Calculated properties

reactant complex of the gas-phase ligand exchange Pt(acac)2 + Al(CH3)3 → Pt(acac)(CH3) + Al(acac)(CH3)2, singlet; acac: acetylacetonate by ωB97X-D3(BJ) -> scissile Pt–O bond distance 2.00 angstrom, MBO(Pt–O) for the bond broken during the reaction 1.02, scissile Al–C bond distance 1.98 angstrom, MBO(Al–C) for the bond broken during the reaction 1.03, distance between the Pt and C atoms that become bonded in the reaction 3.33 angstrom, Mayer bond order (MBO) of the Pt–C bond created during the reaction 0.04
corundum (alumina), Ar at an interstitial site (Ar(i)) by r²SCAN (remark: the spin is unsure; a lower state may be missing) -> unpaired electron number in the q = +3 state 1, unpaired electron number in the q = 0 state 0.0, unpaired electron number in the q = -2 state 0.0, μ_Ar in the PAW sphere at defect charge state q = +3 0.01 μB
W(110) (clean surface), reaction Hf(MeCp)2Me(OMe) → C14H19HfO* + H* (by C-H scission; Hf(MeCp)2Me(OMe) = methoxo(methyl)bis(methylcyclopentadienyl)hafnium) at a full inhibitor layer of butanal (bound by butanal → C4H7O* + ½ H2; 4.0 per nm²), less one molecule per cell,, 1.48 nm² cell, gas at 10 Pa by transition-state theory on r2SCAN+rVV10 (remark: not checked against measurements; assumes that the H is carried off; with estimated vibrations) -> log10(r_net / s⁻¹) per site at 150 °C, competing reactions neglected -2.9, log10(r_net / s⁻¹) per site at 250 °C, competing reactions neglected -3.2, log10(r_net / s⁻¹) per site at 350 °C, competing reactions neglected -3.3
gas-phase dissociative electron attachment e⁻ + SeMe(NCO) → SeMe⁻ + NCO by PBE0-D3(BJ)//ωB97X-D3(BJ) (remark: not checked against measurements) -> thermodynamic energy threshold E_thr at 0 K 0.99 eV
hydroxyl-terminated wurtzite ZnO(0001) with bridging OH at a surface density of 5.6 nm⁻², S atom (in CH3O3S; bonded to 3 O and C) of the adsorbed product of the step OH* + MeSO3H → O3SMe* + H2O, coverage 0.92 per nm² by r2SCAN+rVV10 (remark: the slab has an unscreened polarization field; the product may have lower forms) -> bond distance R(S–O) 1.47 angstrom, bond distance R(S–C) 1.76 angstrom, perpendicular height above the outermost heavy atom of the adsorbate-free substrate 1.1 angstrom
gaseous Mo(Me-amd), name: (N,N'-dimethylacetamidinato)molybdenum by ωB97M-V//ωB97X-D3(BJ) (remark: not checked against measurements; a ground state's spin is unsure) -> EA (adiabatic) 0.44 eV, VDE of the anion 0.58 eV
the gas-phase abstraction Ir(EtCp)(chd) + OH → Ir(cyclo[C(CH2CH2)CHCHCHCH])(chd) + H2O, chd: 1,3-cyclohexadiene by transition-state theory with Eckart tunneling on ωB97M-V//ωB97X-D3(BJ) (remark: not checked against measurements) -> log₁₀ of the rate coefficient in cm³ molecule⁻¹ s⁻¹ at 100 °C in the high-pressure limit -13.1, log₁₀ of the rate coefficient in cm³ molecule⁻¹ s⁻¹ at 200 °C in the high-pressure limit -13.2, log₁₀ of the rate coefficient in cm³ molecule⁻¹ s⁻¹ at 300 °C in the high-pressure limit -13.2, log₁₀ of the rate coefficient in cm³ molecule⁻¹ s⁻¹ at 400 °C in the high-pressure limit -13.2
one titanium atom on an unsupported 1H-phase TaS2 monolayer with one sulfur vacancy on the upper side by RPBE on rev-vdW-DF2 geometries (remark: not checked against measurements) -> penetration barrier from above, relative to the landing site 2.22 eV, E_a for penetration of the sheet from below, from the landing site 2.22 eV
H2PO4⁻-mediated Si–N bond breaking in the Si(NH2)3-N(SiH3)2 cluster model of silicon nitride in water, 3 further explicit waters, etchant at 1 mol/L, associative path by ωB97M-V/SMD//B3LYP-D4 (remark: this method missed its lab check; the change with temperature is unreliable; probably overstates the barrier, as another protonated group would leave first; ωB97M-V's Si-N barriers are far below those from measured etch rates) -> overall free-energy barrier ΔG‡ (80 °C, largest climb from the reactants or any earlier minimum, even an off-pathway one) 51.0 kJ mol⁻¹, log₁₀(k_TST/s⁻¹) per bond (80 °C, [etchant] = 1 M) 5.3, overall free-energy barrier ΔG‡ (160 °C, largest climb from the reactants or any earlier minimum, even an off-pathway one) 67.1 kJ mol⁻¹, log₁₀(k_TST/s⁻¹) per bond (160 °C, [etchant] = 1 M) 4.9
MoSi2, step along [1-10] on the (110) surface, C11b structure, unreconstructed, one layer high, from the vicinal (2 2 -1) surface with terraces 15.6 Å wide, lowest-energy edge termination in PBEsol at midway chemical potentials, whose least coordinated atom is Si with 5 neighbours, with 1 more Si atom per period than the crystal and its terraces would have by PBEsol (remark: the same calculation in r2SCAN+rVV10 missed its lab check) -> ledge energy per edge period with μ at the mean of its pure-element bounds 167 meV, step formation energy β per unit length (chemical potentials halfway between the elemental limits) 36.9 meV/Å, step formation energy per period in the Mo-rich limit (μ_Mo of pure Mo) 619 meV, step formation energy per period in the Si-rich limit (μ_Si of pure Si) -286 meV
planar-constrained hexagonal h-Al0.75Sc0.25N with 2.08% of the cations replaced by Y, stress-free, one quasi-random Al35Sc12YN48 cell by PBEsol (remark: not checked against measurements) -> energy above the wurtzite phase 79.8 meV per formula unit
Sc-doped polar orthorhombic ZrO2 (Pca2₁) with Sc on 6.25% of cation sites and charge-compensating vacancies on 1.56% of O sites, (001) film at +1% biaxial strain, one quasi-random Zr30Sc2O63 cell, uniform polarization reversal with the polar and spacer layers swapping roles by PBEsol (remark: not checked against measurements) -> switching barrier E_b 32.3 meV per formula unit, end-point energy difference of the switching path (final minus initial) at fixed dopant arrangement 10.4 meV per formula unit, spontaneous polarization P_s (half the switched charge along c) 46.7 μC/cm2